B6P (space group No. 166)
functional: DFT-r2SCAN
field gradient Vzz (P): 8.58 ×10²¹ V/m²
field gradient's asymmetry (P): 0.00

CuRh (space group No. 166)
functional: DFT-r2SCAN
unscreened plasma energy of free electrons: 7.11 eV
least unscreened plasma energy over polarisations: 5.87 eV
lowest plasmon: 10.38 eV
plasmonic quality −ε1/ε2 at 633 nm: 0.96
sunlight absorbed by an opaque piece: 25 %
daylight through a 10 nm film: 23 %

Mn5Co24 (space group I-43m)
functional: DFT-r2SCAN
formation energy: -0.06 eV per atom

Fe2Zr3Hf2 (space group No. 12)
functional: DFT-r2SCAN
electrons per atom (filled shells, Hf 5d): 3.0
band centre from the Fermi level (filled shells, Hf 5d): -1.67 eV
electrons per atom (filled shells, Zr 4d): 3.1
band centre from the Fermi level (filled shells, Zr 4d): -1.83 eV
electrons per atom (filled shells, Fe 3d): 6.9
band centre from the Fermi level (filled shells, Fe 3d): -1.89 eV

CsZn2BO3Cl2 (space group No. 155)
functional: DFT-r2SCAN
bulk over shear modulus: 2.71
longitudinal sound speed: 4.17 km/s
transverse sound speed: 2.07 km/s
mean sound speed: 2.33 km/s
Debye temperature: 243 K
minimum lattice thermal conductivity: 0.57 W/(m K)

DyCoH6 (space group R-3m)
functional: DFT-r2SCAN
hole mass (in the ab plane): 0.54 m_e
hole mass (along c): 0.45 m_e

Mn5S6 (space group No. 163)
functional: DFT-r2SCAN
largest spin moment within a sphere: 4.11 μB
best other order less best altermagnet: -25 meV per magnetic atom

Sn2RbCl5 (space group No. 140)
functional: r2SCAN+rVV10
shear modulus: 11.1 GPa
Young's modulus: 27.4 GPa
Poisson ratio: 0.23
density: 3.70 g/cm³
hydrostatic bulk modulus: 16.6 GPa
universal anisotropy index: 0.31